Computed values

- amorphous Y2O3, Y vacancy, mean over sites: HSE06 (remark: this method failed its lab check; a learned potential made the glass) trap level Et − Ev (-1/-2) 1.97 eV, trap depth Ec − Et (-1/-2) 3.18 eV, trap level Et − Ev (-2/-3) 1.58 eV, trap depth Ec − Et (-2/-3) 3.58 eV, trap level Et − Ev (-1/-3) 1.78 eV, trap depth Ec − Et (-1/-3) 3.38 eV
- non-crystalline Sn33.33O66.67 (at.%), Ta_{Sn} center, average over sites: HSE06 (remark: this method failed its lab check; a learned potential made the glass; only 1 of 6 sites gave a value) trap level Et − Ev (+1/0) 2.79 eV, trap depth Ec − Et (+1/0) -0.49 eV, trap level Et − Ev (0/-1) 2.76 eV, trap depth Ec − Et (0/-1) -0.47 eV, trap level Et − Ev (+1/-1) 2.78 eV, trap depth Ec − Et (+1/-1) -0.48 eV
- non-crystalline La40O60 (at.%), O_{i} center, average over sites: HSE06 (remark: this method failed its lab check; a learned potential made the glass) trap level Et − Ev (+1/0) 0.90 eV, trap depth Ec − Et (+1/0) 3.83 eV, trap level Et − Ev (0/-1) 2.03 eV, trap depth Ec − Et (0/-1) 2.70 eV, trap level Et − Ev (-1/-2) 1.13 eV, trap depth Ec − Et (-1/-2) 3.60 eV
- non-crystalline Al42.86N14.29O42.86 (at.%), C_{Al} center, average over sites: HSE06 (remark: this method failed its lab check in oxides; a learned potential made the glass) trap level Et − Ev (+1/0) 3.68 eV, trap depth Ec − Et (+1/0) 0.89 eV, trap level Et − Ev (0/-1) 2.46 eV, trap depth Ec − Et (0/-1) 2.11 eV, trap level Et − Ev (+1/-1) 3.07 eV, trap depth Ec − Et (+1/-1) 1.50 eV
- non-crystalline Al25Hf12.5O62.5 (at.%), Se_{O} center, average over sites: HSE06 (remark: this method failed its lab check; a learned potential made the glass; the carrier often lies away from the defect) trap level Et − Ev (0/-1) 5.04 eV, trap depth Ec − Et (0/-1) 0.69 eV
- non-crystalline Ti33.33O66.67 (at.%), Ce_{Ti} center, average over sites: HSE06 (remark: this method failed its lab check; a learned potential made the glass) trap level Et − Ev (+1/0) 1.03 eV, trap depth Ec − Et (+1/0) 3.22 eV, trap level Et − Ev (0/-1) 3.03 eV, trap depth Ec − Et (0/-1) 1.21 eV
- non-crystalline In40O60 (at.%), Y_{In} center, average over sites: HSE06 (remark: this method failed its lab check; a learned potential made the glass; the carrier often lies away from the defect) trap level Et − Ev (+1/0) 0.63 eV, trap depth Ec − Et (+1/0) 1.49 eV
- non-crystalline Ta28.57O71.43 (at.%), N_{i} center, average over sites: HSE06 (remark: this method failed its lab check; a learned potential made the glass) trap level Et − Ev (+1/0) 2.46 eV, trap depth Ec − Et (+1/0) 2.42 eV, trap level Et − Ev (0/-1) 3.09 eV, trap depth Ec − Et (0/-1) 1.79 eV, trap level Et − Ev (-2/-3) 2.43 eV, trap depth Ec − Et (-2/-3) 2.46 eV
- amorphous Si2N2O, Au on Si's site, mean over sites: HSE06 (remark: this method failed its lab check in oxides; a learned potential made the glass; the carrier often lies away from the defect) trap level Et − Ev (0/-1) 1.27 eV, trap depth Ec − Et (0/-1) 3.41 eV
- non-crystalline W25O75 (at.%), Re_{W} center, average over sites: HSE06 (remark: this method failed its lab check; a learned potential made the glass; the carrier often lies away from the defect) trap level Et − Ev (-1/-2) 3.44 eV, trap depth Ec − Et (-1/-2) 0.32 eV, trap level Et − Ev (-2/-3) 3.67 eV, trap depth Ec − Et (-2/-3) 0.10 eV, trap level Et − Ev (0/-2) 3.37 eV, trap depth Ec − Et (0/-2) 0.40 eV
- non-crystalline Ca10Mg10Si20O60 (at.%), Cu_{Mg} center, average over sites: HSE06 (remark: this method failed its lab check; a learned potential made the glass; HSE06 spreads holes too much in silica) trap level Et − Ev (+1/0) 0.21 eV, trap depth Ec − Et (+1/0) 5.52 eV, trap level Et − Ev (0/-1) 3.10 eV, trap depth Ec − Et (0/-1) 2.64 eV
- non-crystalline Al28.57Mg14.29O57.14 (at.%), Na_{i} center, average over sites: r2SCAN (remark: the same calculation in HSE06 failed its lab check; a learned potential made the glass) trap level Et − Ev (+1/0) 4.19 eV
- non-crystalline Ge33.33O66.67 (at.%), In_{Ge} center, average over sites: r2SCAN (remark: the same calculation in HSE06 failed its lab check; a learned potential made the glass; only 2 of 6 sites gave a value) trap level Et − Ev (-1/-2) 4.96 eV
- non-crystalline Hf33.33O66.67 (at.%), Cl_{O} center, average over sites: HSE06 (remark: this method failed its lab check; a learned potential made the glass; the carrier often lies away from the defect) trap level Et − Ev (+1/0) 4.70 eV, trap depth Ec − Et (+1/0) 0.92 eV, trap level Et − Ev (0/-1) 4.67 eV, trap depth Ec − Et (0/-1) 0.95 eV, trap level Et − Ev (+1/-1) 4.68 eV, trap depth Ec − Et (+1/-1) 0.94 eV
- non-crystalline Al50N50 (at.%), Ti_{Al} center, average over sites: HSE06 (remark: this method failed its lab check in oxides; a learned potential made the glass; the carrier often lies away from the defect) trap level Et − Ev (0/-1) 3.25 eV, trap depth Ec − Et (0/-1) 0.26 eV
- non-crystalline N57.14Si42.86, B_{i} center, average over sites: HSE06 (remark: this method failed its lab check in oxides; a learned potential made the glass) trap level Et − Ev (+3/+2) 1.18 eV, trap depth Ec − Et (+3/+2) 3.03 eV, trap level Et − Ev (+2/+1) 0.50 eV, trap depth Ec − Et (+2/+1) 3.71 eV, trap level Et − Ev (+3/+1) 0.84 eV, trap depth Ec − Et (+3/+1) 3.37 eV
- non-crystalline Zr18.18Al18.18O63.64 (at.%), La_{Zr} center, average over sites: r2SCAN (remark: the same calculation in HSE06 failed its lab check; a learned potential made the glass) trap level Et − Ev (0/-1) 0.49 eV
- non-crystalline Hf16.67Si16.67O66.67 (at.%), Fe_{Si} center, average over sites: HSE06 (remark: this method failed its lab check; a learned potential made the glass) trap level Et − Ev (-2/-3) 5.66 eV, trap depth Ec − Et (-2/-3) 0.28 eV, trap level Et − Ev (+1/-1) 1.27 eV, trap depth Ec − Et (+1/-1) 4.67 eV
- amorphous Si4O5N2, Ge on Si's site, mean over sites: HSE06 (remark: this method failed its lab check in oxides; a learned potential made the glass; HSE06 spreads holes too much in silica; the carrier often lies away from the defect) trap level Et − Ev (+1/0) 0.12 eV, trap depth Ec − Et (+1/0) 5.34 eV
- non-crystalline Nb28.57O71.43 (at.%), C_{O} center, average over sites: r2SCAN (remark: the same calculation in HSE06 failed its lab check; a learned potential made the glass) trap level Et − Ev (+2/+1) 2.69 eV, trap level Et − Ev (+1/0) 2.33 eV, trap level Et − Ev (0/-1) 3.15 eV, trap level Et − Ev (-1/-2) 2.72 eV, trap level Et − Ev (+2/0) 2.51 eV, trap level Et − Ev (0/-2) 2.94 eV
- glassy In₀.₁₄₂₉Ga₀.₁₄₂₉Zn₀.₁₄₂₉O₀.₅₇₁₄, Niᵢ center, avg. over sites: HSE06 (remark: this method failed its lab check; a learned potential made the glass; only 3 of 6 sites gave a value; often metastable) trap level Et − Ev (+1/0) 3.20 eV, trap depth Ec − Et (+1/0) -0.45 eV
- amorphous ZrO2, Se on Zr's site, mean over sites: HSE06 (remark: this method failed its lab check; a learned potential made the glass) trap level Et − Ev (+2/+1) 2.10 eV, trap depth Ec − Et (+2/+1) 3.10 eV, trap level Et − Ev (+1/0) 0.96 eV, trap depth Ec − Et (+1/0) 4.25 eV, trap level Et − Ev (0/-1) 3.82 eV, trap depth Ec − Et (0/-1) 1.39 eV
- non-crystalline Hf18.18Si18.18N18.18O45.45 (at.%), Ta_{Hf} center, average over sites: r2SCAN (remark: the same calculation in HSE06 failed its lab check in oxides; a learned potential made the glass) trap level Et − Ev (+1/0) 2.76 eV, trap level Et − Ev (0/-1) 3.08 eV, trap level Et − Ev (+1/-1) 2.92 eV
- non-crystalline La20Al20O60 (at.%), P_{Al} center, average over sites: r2SCAN (remark: the same calculation in HSE06 failed its lab check; a learned potential made the glass) trap level Et − Ev (+2/+1) 3.77 eV, trap level Et − Ev (+1/0) 1.89 eV, trap level Et − Ev (0/-1) 4.03 eV, trap level Et − Ev (+2/0) 2.83 eV